DFT results

LAK on r2SCAN geometries run on amorphous In-Ga-O with In:Ga = 3:1, O atom (bonded to 3 In and 1 Ga at 1.85 to 2.52 Å), non-defective cell, melt-quench realization 7 (remark: such values missed their lab check; a learned potential made the glass; the sign means little, as η is near 1) finished: ¹⁷O NMR quadrupolar coupling parameter C_Q = 3.03 MHz
r2SCAN meta-GGA run on amorphous Ga-Zn-O with Ga:Zn = 1:5, O atom (bonded to 4 Zn; 3.15 Å from the defect) at an O vacancy (charge +2; the missing O was bonded to 1 Ga and 2 Zn; nearest metals Zn at 2.2 Å, Zn at 2.3 Å, Ga at 2.7 Å, Ga at 3.1 Å and Zn at 3.3 Å) (remark: such values missed their lab check; a learned potential made the glass; includes a lasting rearrangement of the glass) finished: ¹⁷O NMR quadrupolar coupling parameter C_Q = -2.08 MHz, electric field gradient asymmetry parameter = 0.56
HSE06 on r2SCAN geometries run on amorphous In-Ga-O with In:Ga = 1:5, O atom (bonded to 2 In and 1 Ga; 2.59 Å from the defect) at an O vacancy with two H 3.9 and 4.1 Å away (charge 0; as two H on metals; the missing O was bonded to 3 Ga; the metals nearest to the vacant site are Ga at 2.1 Å, Ga at 2.1 Å, Ga at 2.8 Å, Ga at 2.9 Å and Ga at 2.9 Å) (remark: such values missed their lab check; a learned potential made the glass; includes a lasting rearrangement of the glass) finished: ¹⁷O NMR quadrupolar coupling parameter C_Q = 5.30 MHz
HSE06 on r2SCAN geometries run on amorphous oxide with a metal composition of In:Ga:Zn = 2:1:3, O atom (bonded to 2 In and 1 Zn; 3.96 Å from the defect) at an O vacancy holding one H (charge -1; as H on metal; the missing O was bonded to 2 In and 2 Zn; nearest metals Zn at 1.8 Å, Zn at 1.9 Å, In at 2.4 Å, In at 3.1 Å and Zn at 3.5 Å) (remark: such values missed their lab check; a learned potential made the glass; the structure isn't a minimum in HSE06; it may ionize in a larger cell; metals trap two of the electrons, and in HSE06 such forms are almost never as stable as charge +1) finished: ¹⁷O NMR quadrupolar coupling parameter C_Q = 4.48 MHz
r2SCAN meta-GGA run on amorphous oxide with a metal composition of In:Ga:Zn = 1:1:2, O atom (bonded to 1 In, 1 Ga and 2 Zn; 2.82 Å from the defect) at an O vacancy holding one H (charge +1; as H on metal; the missing O was bonded to 2 In and 2 Zn; nearest metals Zn at 1.7 Å, In at 2.2 Å, In at 2.5 Å, Zn at 2.7 Å and Ga at 3.2 Å) (remark: such values missed their lab check; a learned potential made the glass) finished: ¹⁷O NMR quadrupolar coupling parameter C_Q = -1.85 MHz, electric field gradient asymmetry parameter = 0.83
LAK on r2SCAN geometries run on amorphous oxide with a metal composition of In:Ga:Zn = 4:1:1, O atom (bonded to 4 In; 3.76 Å from the defect) at an O vacancy (charge 0; the missing O was bonded to 3 In; nearest metals In at 1.7 Å, In at 2.1 Å, In at 2.5 Å, In at 3.1 Å and In at 3.1 Å) (remark: such values missed their lab check; a learned potential made the glass; it may ionize in a larger cell) finished: ¹⁷O NMR quadrupolar coupling parameter C_Q = -2.27 MHz
LAK on r2SCAN geometries run on amorphous In-Zn oxide (In:Zn = 2:1), O atom (bonded to 3 In and 1 Zn; 3.20 Å from the defect) at an O vacancy with one H 3.1 Å away (charge -1; as H on metal; the missing O was bonded to 3 In; the metals nearest to the vacant site are In at 1.5 Å, In at 2.1 Å, In at 2.4 Å, Zn at 2.4 Å and In at 3.6 Å) (remark: such values missed their lab check; a learned potential made the glass; it may ionize in a larger cell; metals trap two of the electrons, and in HSE06 such forms are almost never as stable as charge +1; includes a lasting rearrangement of the glass) finished: ¹⁷O NMR quadrupolar coupling parameter C_Q = -3.25 MHz
r2SCAN with semicore states run on amorphous In-Zn oxide (In:Zn = 5:1), O atom (bonded to 2 In and 2 Zn at 1.94 to 2.20 Å), defect-free, quenched sample 5 (remark: such values missed their lab check; a learned potential made the glass; the sign means little, as η is near 1) finished: ¹⁷O NMR quadrupolar coupling parameter C_Q = 1.21 MHz